r²SCAN run on AuSiP (space group No. 160), at a temperature of 300 K finished: median mean free path of heat carriers = 52 nm, κ-weighted median phonon speed = 3.4 km s⁻¹, median lifetime of heat-carrying phonons = 18 ps